ωB97M-V//ωB97X-D3(BJ) run on gaseous Pt(CO)3(NMe3), name: tricarbonyl(trimethylamine)platinum finished: C 2p weight in the excess-electron MO of the fragmented anion = 62 %, O 2p weight in the excess-electron MO of the fragmented anion = 23 %, portion of the attached electron's MO in the fragmented anion not spanned by the occupied free-atom shells = 14 %, RMS radius of the excess-electron orbital in the fragmented anion = 2.4 Å
ωB97M-V//ωB97X-D3(BJ) run on gaseous Mo(CO)5(thf), name: pentacarbonyl(tetrahydrofuran)molybdenum finished: C 2p weight in the excess-electron MO of the fragmented anion = 45 %, Mo 4d weight in the excess-electron MO of the fragmented anion = 21 %, O 2p weight in the excess-electron MO of the fragmented anion = 19 %, portion of the attached electron's MO in the fragmented anion not spanned by the occupied free-atom shells = 8 %, RMS radius of the excess-electron orbital in the fragmented anion = 2.2 Å